{"formula": "Ca2PtGe2Si", "sg": "Fmmm", "xc": "r²SCAN", "density of states at the Fermi energy [per eV per atom]": 0.34}
{"formula": "AgTi3Te6", "sg": "R-3, No. 148", "xc": "r2SCAN+rVV10", "Ti–Te nearest-neighbor distance [Å]": 2.76, "Ag–Te nearest-neighbor distance [Å]": 2.91}
{"formula": "LaRhCuGaSn", "sg": "P4/nmm, No. 129", "xc": "r²SCAN", "heat of formation [eV atom⁻¹]": -0.69}
{"formula": "BaAlSn2", "sg": "Cmcm, No. 63", "xc": "r²SCAN", "CIELAB lightness L*": 77, "color coordinate a*": -1, "CIELAB b*": -2, "metric chroma C*_ab": 3}